Within r2SCAN meta-GGA, Al2PtZr6 (P-62m) is found to have a field gradient Vzz (Pt) of 49.9 ×10²¹ V/m² and a field gradient's asymmetry (Pt) of 0.00.

Sr2ScO4 (I4/mmm) was studied in HSE06 hybrid DFT, where its sizes of the largest moments within atomic spheres (O) equals 0.56 μB.

Within r2SCAN meta-GGA, CoNiTe6 (R-3) is found to have a universal anisotropy index of 1.8.

Ga2Ag2TeS3 (C2) was studied in r2SCAN meta-GGA, where its rms displacement at 298 K (Ag, a) equals 0.174 Å, its rms displacement at 298 K (Ag, b) equals 0.192 Å, its rms displacement at 298 K (Ag, c) equals 0.155 Å, its rms displacement at 298 K (Ga, a) equals 0.106 Å, its rms displacement at 298 K (Ga, b) equals 0.110 Å and its rms displacement at 298 K (Ga, c) equals 0.110 Å.